Calculations on Pd2Sb (space group I4/mmm) with r²SCAN yield an E_form of -0.37 eV per atom.
Calculations on cubic SnSb4Se8 (space group F-43m) with r²SCAN+rVV10 yield an E_form of -0.27 eV per atom.
Calculations on tetragonal Al8Cu4Dy (space group I4/mmm) with r²SCAN yield an E_form of -0.34 eV per atom.
With r²SCAN+U+rVV10, we obtain for triclinic Cr8ZnMg3F48 (space group P-1) an E_form of -2.54 eV per atom.
With r²SCAN+rVV10, we obtain for monoclinic In8Te12S3 (space group C2/c) an E_form of -0.46 eV per atom.
Calculations on triclinic Mo15CrCa16O48 (space group P-1) with r²SCAN+U yield an E_form of -2.64 eV per atom.
With optB86b-vdW, we obtain for ScSe3 (space group P21/m) an E_form of -0.99 eV per atom.
With r²SCAN, we obtain for tetragonal Ag2Cu3 (space group P4/nmm) an E_form of 0.05 eV per atom.